C diffusion along the Σ17 (410)[001] symmetric tilt grain boundary in fcc Cu; RPBE (remark: the same calculation in r2SCAN missed its lab check); barrier to interstitial diffusion of C along [001] 0.63 eV; barrier to interstitial diffusion of C along [1-40] 1.25 eV
bcc Mo Σ9 (114)[1-10] symmetric tilt grain boundary, C diffusion; DFT (PBEsol) (remark: the same calculation in r2SCAN missed its lab check); barrier to interstitial diffusion of C along [1-10] 1.77 eV; barrier to interstitial diffusion of C along [22-1] 3.57 eV